Computed values

Compound; Space group; Functional; Result; lab value
Sc2Sn3S7; C2/m; r²SCAN+rVV10; "density 3.69 g/cm³; energy above competing phases 70 meV/atom; cohesive energy 4.52 eV/atom"; -
Na2TiSi4O11; I4; DFT (r2SCAN); "density 2.78 g/cm³; energy above competing phases 2 meV/atom; cohesive energy 6.09 eV/atom"; Na2TiSi4O11 (narsarsukite, I4/m): density = 2.75 g/cm³
cubic MgCu₂Al; Fm-3m, cubic; DFT-PBEsol; "density 5.40 g/cm³; states at Fermi level 0.24 per eV per atom"; -
tetragonal InTiNbO₆; P4₂, tetragonal; DFT (r2SCAN); "density 5.54 g/cm³; energy above competing phases 48 meV/atom; cohesive energy 6.13 eV/atom"; -
Li2Pt3Al6; P-3m1; DFT-PBEsol; "density 7.81 g/cm³; states at Fermi level 0.28 per eV per atom"; -
orthorhombic KAuTe; Pmma, orthorhombic; r²SCAN+rVV10; "density 5.78 g/cm³; energy above competing phases 37 meV/atom; cohesive energy 3.11 eV/atom"; -
tetragonal CoNiBeSi; P4/nmm, tetragonal; DFT (r2SCAN); "density 6.66 g/cm³; energy above competing phases 2 meV/atom; cohesive energy 4.97 eV/atom; states at Fermi level 0.33 per eV per atom"; -
SrPt3B2; P6/mmm; DFT (r2SCAN); "density 13.27 g/cm³; cohesive energy 5.75 eV/atom; states at Fermi level 0.271 per eV per atom"; -
monoclinic Cs₄Te₂Se₃S; P2₁/m, monoclinic; r²SCAN+rVV10; "density 4.69 g/cm³; energy above competing phases 19 meV/atom; cohesive energy 2.95 eV/atom"; -
orthorhombic CaAgPb₂O₆; Cmmm, orthorhombic; DFT (r2SCAN); "density 7.61 g/cm³; cohesive energy 4.07 eV/atom; states at Fermi level 0.109 per eV per atom"; -
orthorhombic CsYHgTe₃; Cmcm, orthorhombic; r²SCAN+rVV10; "density 6.08 g/cm³; energy above competing phases -26 meV/atom; cohesive energy 3.42 eV/atom"; -
tetragonal OsBeGe; P4/nmm, tetragonal; DFT (r2SCAN); "density 11.85 g/cm³; cohesive energy 5.32 eV/atom; states at Fermi level 0.013 per eV per atom"; -
hexagonal Ba₂NiRhBr; P-6m2, hexagonal; r²SCAN+rVV10; "density 6.03 g/cm³; energy above competing phases -34 meV/atom; cohesive energy 4.24 eV/atom; states at Fermi level 0.45 per eV per atom"; -
rhombohedral AlSiCN; R3m, rhombohedral; r²SCAN+D4; density 3.26 g/cm³; -
MoRe2B; Cmcm; DFT (r2SCAN); "density 15.86 g/cm³; energy above competing phases -18 meV/atom; cohesive energy 7.01 eV/atom; states at Fermi level 0.43 per eV per atom"; -
tetragonal NaCaP; P4/nmm, tetragonal; DFT (r2SCAN); "density 2.27 g/cm³; cohesive energy 3.14 eV/atom"; -